DFT results

r2SCAN predicts that ZrMo3B2C2 in Amm2 has a ratio of the density of states at the Fermi level to its mean on the fuller side of 0.665 and a mean density of states on the fuller side of 0.48 per eV per atom.
r2SCAN predicts that Zr2TlC in P63/mmc has a ratio of the density of states at the Fermi level to its mean on the fuller side of 0.41 and a mean density of states on the fuller side of 0.68 per eV per atom.